B3LYP-D4/C-PCM gives the aqueous cleavage of the Si-O bond of Si(OPO(OH)2)(OSiH3)2-OSiH3 (a cluster model of SiO2) by acid hydrolysis with H3O⁺ (explicit solvation by 3 further H2O, 1 mol dm⁻³ etchant, by an associative mechanism) (remark: this method missed its lab check; probably too high, as the hydronium must stay beside the bond) a Gibbs free energy rise ΔG (25 °C, between the two barrier-defining points of ωB97M-V) of 66.3 kJ/mol. B3LYP-D4/C-PCM predicts that aqueous-phase scission of the germanium–tin bond in GeH2(OH)-SnH3 (a molecular model for GeSn) by HF (explicit solvation by 3 further H2O, 1 mol dm⁻³ etchant, by an associative mechanism) (remark: this method missed its lab check) has a Gibbs free energy rise ΔG (25 °C, between the two barrier-defining points of ωB97M-V) of 117.1 kJ/mol. B3LYP-D4/C-PCM predicts that the aqueous cleavage of the Si-C bond of Si(OH)3-CH(SiH3)2 (a cluster model of SiC or SiCO) by acid hydrolysis with H3O⁺ (3 further explicit waters, etchant at 1 mol/L, dissociative path) (remark: this method missed its lab check; probably too high, as the hydronium must stay beside the bond) has a Gibbs free energy rise ΔG (25 °C, between the two barrier-defining points of ωB97M-V) of 175.9 kJ/mol. B3LYP-D4/C-PCM predicts that OH⁻-induced splitting of SiF3-OSiF3 (SiO2 model cluster) at its Si–O bond under aqueous conditions (explicit solvation by 3 further H2O, 1 mol dm⁻³ etchant, by an associative mechanism) (remark: this method missed its lab check) has a Gibbs free energy rise ΔG (25 °C, between the two barrier-defining points of ωB97M-V) of 39.3 kJ/mol. B3LYP-D4/C-PCM predicts that Cl⁻-induced Ge–O bond scission in the GeO2 model cluster Ge(OH)3-OGe(OH)3 in water (explicit solvation by 3 further H2O, 1 mol dm⁻³ etchant, by an associative mechanism) (remark: this method missed its lab check) has a Gibbs free energy rise ΔG (25 °C, between the two barrier-defining points of ωB97M-V) of 70.9 kJ/mol. B3LYP-D4/C-PCM gives aqueous-phase Zn–O bond scission by H3PO4 in the Zn(OH)(H2O)2–OGa(OH)2(H2O) cluster model of In-, Ga-, Zn- or Sn-based oxides (IGZO, ITO, etc.) (extra explicit waters: 3, etchant: 1 M, path: new group binds to the metal first) (remark: this method missed its lab check; the metal has fewer neighbors than in many solids, so may react far more easily than its film; the metal may hold too few waters; ωB97M-V's barriers on metals are below measured ones; forms with a further bridge, which can be much lower, were left out) a Gibbs free energy rise ΔG (25 °C, between the two barrier-defining points of ωB97M-V) of 10.1 kJ/mol. B3LYP-D4/C-PCM gives the reaction Si(OH)3-OZr(OH)3 + H2O (aqueous Si–O cleavage, Zr silicate cluster model) (associative reaction in pure water with 3 more waters included explicitly) (remark: this method missed its lab check; the metal has fewer neighbors than in many solids, so may react far more easily than its film; the metal may hold too few waters; forms with a further bridge, which can be much lower, were left out) a Gibbs free energy rise ΔG (25 °C, between the two barrier-defining points of ωB97M-V) of 97.2 kJ/mol. B3LYP-D4/C-PCM predicts that the breaking of the Si-O bond in Si(CH3)3-OSi(CH3)3 with OH⁻ as the aqueous etching species (explicit solvation by 3 further H2O, 1 mol dm⁻³ etchant, by an associative mechanism) (remark: this method missed its lab check) has a Gibbs free energy rise ΔG (25 °C, between the two barrier-defining points of ωB97M-V) of 105.2 kJ/mol. B3LYP-D4/C-PCM gives Si–O scission by 2 HF(aq) in the Si(OSiH3)(OH)2-OSiH3 cluster representing SiO2 (reactants plus 3 explicit H2O, preformed etchant complex conc. 1 M, associative mechanism) (remark: this method missed its lab check) a Gibbs free energy rise ΔG (25 °C, between the two barrier-defining points of ωB97M-V) of 67.3 kJ/mol. B3LYP-D4/C-PCM gives the aqueous oxidation of the Si-Si bond of Si(SiH3)(OH)2-SiH3 (a cluster model of silicon) by H2O2 (3 further explicit waters, etchant at 1 mol/L, multistep oxidation) (remark: this method missed its lab check) a Gibbs free energy rise ΔG (25 °C, between the two barrier-defining points of ωB97M-V) of 78.7 kJ/mol. B3LYP-D4/C-PCM predicts that the aqueous cleavage of the Ga-O bond of Ga(OH)2(H2O)-OZn(OH)(H2O)2 (a cluster model of an oxide of In, Ga, Zn or Sn, such as IGZO or ITO) by F⁻ (3 further explicit waters, etchant at 1 mol/L, a path on which the metal first binds the new group) (remark: this method missed its lab check; the metal has fewer neighbors than in many solids, so may react far more easily than its film; the metal may hold too few waters; ωB97M-V's barriers on metals are below measured ones; forms with a further bridge, which can be much lower, were left out) has a Gibbs free energy rise ΔG (25 °C, between the two barrier-defining points of ωB97M-V) of 25.7 kJ/mol. B3LYP-D4/C-PCM predicts that the aqueous cleavage of the Si-Si bond of SiH2(OH)-Si(GeH3)3 (a cluster model of SiGe) by HF2⁻ (3 further explicit waters, etchant at 1 mol/L, associative path) (remark: this method missed its lab check) has a Gibbs free energy rise ΔG (25 °C, between the two barrier-defining points of ωB97M-V) of 66.9 kJ/mol. B3LYP-D4/C-PCM predicts that F⁻-induced Si–Ge bond scission in the SiGe model cluster SiH2(GeH3)-GeH3 in water (explicit solvation by 3 further H2O, 1 mol dm⁻³ etchant, by an associative mechanism) (remark: this method missed its lab check; ωB97M-V's barriers for Ge and SiGe are far above those from measured etch rates) has a Gibbs free energy rise ΔG (25 °C, between the two barrier-defining points of ωB97M-V) of 102.0 kJ/mol. B3LYP-D4/C-PCM gives the aqueous reaction in which the HO2⁻ anion oxidizes the indium–arsenic bond of the InAs model cluster In(OH)2(H2O)-AsH2 (with 3 extra water molecules treated explicitly, 1 mol L⁻¹ etchant, oxidation via a multistep mechanism) (remark: this method missed its lab check; the metal has fewer neighbors than in many solids, so may react far more easily than its film; the metal may hold too few waters; ωB97M-V's barriers on metals are below measured ones) a Gibbs free energy rise ΔG (25 °C, between the two barrier-defining points of ωB97M-V) of 85.5 kJ/mol. B3LYP-D4/C-PCM gives the aqueous reaction in which water splits the P-O bond of PO(OH)2-OSi(OH)3 (a molecular model of phosphosilicate glass) (associative reaction in pure water with 3 more waters included explicitly) (remark: this method missed its lab check) a Gibbs free energy rise ΔG (25 °C, between the two barrier-defining points of ωB97M-V) of 158.0 kJ/mol. B3LYP-D4/C-PCM predicts that aqueous-phase scission of the germanium–sulfur bond in GeH2(OH)-SGeH3 (a molecular model for GeS2) by HCl (direct reaction with 1 M pre-associated etchant without forming an adduct, 3 extra explicit solvent waters) (remark: this method missed its lab check) has a Gibbs free energy rise ΔG (25 °C, between the two barrier-defining points of ωB97M-V) of 61.6 kJ/mol.